Computed values

With r2SCAN shifted to the HSE06 gap, we obtain for monoclinic Nd2CuGe2O8 (Cm, No. 8) a zero-frequency electronic refractive index of 1.86, an optical dielectric constant of 3.46, a refractive index at a wavelength of 589 nm of 1.89, a Δn(λ → ∞) of 0.087, a birefringence at 589 nm of 0.098 and an Abbe no. of 44.